First-principles data

Q: What does AM05 give for Ca1 F6 Si1 (space group Fm-3m) (remark: without LO-TO splitting)?
A: The highest optical phonon frequency at Γ is 704 1/cm.